Computed values

- isolated Se⁰–Os⁰ atom pair, lowest-lying state found, unrestricted orbitals: scalar-relativistic r2SCAN net number of unpaired spins (0.8 Å apart) 2, net number of unpaired spins (0.9 Å apart) 2, net number of unpaired spins (1 Å apart) 2, net number of unpaired spins (1.1 Å apart) 2, net number of unpaired spins (1.2 Å apart) 0.00, net number of unpaired spins (1.3 Å apart) 0.00
- isolated Mn⁰–Br⁰ atom pair, lowest-lying state found, unrestricted orbitals: scalar-relativistic r2SCAN net number of unpaired spins (2 Å apart) 6
- an isolated pair of neutral Ca and Ga atoms, lowest electronic state found, spin-unrestricted: scalar-relativistic r2SCAN net number of unpaired spins (1.1 Å apart) 1, net number of unpaired spins (1.2 Å apart) 1, net number of unpaired spins (1.3 Å apart) 1, net number of unpaired spins (1.4 Å apart) 1, net number of unpaired spins (1.5 Å apart) 1, net number of unpaired spins (1.6 Å apart) 1
- an isolated pair of neutral Pd and Sn atoms, lowest electronic state found, spin-unrestricted: scalar-relativistic ωB97M-V (remark: unlike r2SCAN's) net number of unpaired spins (0.45 Å apart) 0.00, net number of unpaired spins (0.6 Å apart) 2
- isolated Ti⁰–Y⁰ atom pair, lowest-lying state found, unrestricted orbitals: scalar-relativistic r2SCAN net number of unpaired spins (0.25 Å apart) 1, net number of unpaired spins (0.3 Å apart) 3, net number of unpaired spins (0.35 Å apart) 3, net number of unpaired spins (0.4 Å apart) 3, net number of unpaired spins (0.45 Å apart) 3, net number of unpaired spins (0.5 Å apart) 1
- isolated Ti⁰–Kr⁰ atom pair, lowest-lying state found, unrestricted orbitals: scalar-relativistic MP2 (remark: unlike r2SCAN's) net number of unpaired spins (2.4 Å apart) 2, net number of unpaired spins (2.6 Å apart) 2, net number of unpaired spins (2.8 Å apart) 2, net number of unpaired spins (3 Å apart) 2
- isolated Na⁰–Ba⁰ atom pair, lowest-lying state found, unrestricted orbitals: scalar-relativistic r2SCAN net number of unpaired spins (1.1 Å apart) 1, net number of unpaired spins (1.2 Å apart) 1, net number of unpaired spins (1.3 Å apart) 1, net number of unpaired spins (1.4 Å apart) 1, net number of unpaired spins (1.5 Å apart) 1, net number of unpaired spins (3.25 Å apart) 1